Computed values

formula & symmetry & system & theory & remark & result \\
\hline
Ag$_3$AsO$_3$ & R3c & (0001)-plane biaxial strain: +1.5% & AM05 & - & hole mass (harmonic mean over directions) 1.066 m_e \\
C$_7$H$_7$NO$_2$S$_4$ & P2$_1$/c & at 1 GPa & PBEsol+D3(BJ) & doubtful & hole mass (harmonic mean over directions) 4.619 m_e \\
Hf$_2$Al$_2$O$_7$ & C2/m & - & BLYP & - & hole mass (harmonic mean over directions) 1.704 m_e \\
AgLiC$_2$N$_2$ & R-3m & - & r2SCAN meta-GGA & - & hole mass (harmonic mean over directions) 1.950 m_e; median energy of the optical transitions 7.264 eV \\